First-principles data

r2SCAN run on CsIrS2 (P63/mmc) finished: energy of formation = -0.83 eV per atom
PBEsol run on CaV2O6 (C2/m), chromium replacing vanadium, substitution level 1/6 finished: lattice constant a = 10.47 Å, lattice constant b = 3.632 Å, lattice constant c = 7.093 Å, mean distance from the doped site to its 5 nearest neighbours = 1.791 Å, change in volume per atom = -2.480 %
rVV10 run on VTeSe4 (P-1) finished: volume = 25.3 Å³ per atom
r2SCAN run on Mg2CdS2Se (Cmc21) finished: onset of strong absorption (10 per μm) = 4.036 eV, reflectance at 589 nm = 15.23 %, refractive index at 589 nm = 2.280, extinction coefficient at 589 nm = 0.000, refractive index at 193 nm = 2.439, extinction coefficient at 193 nm = 1.375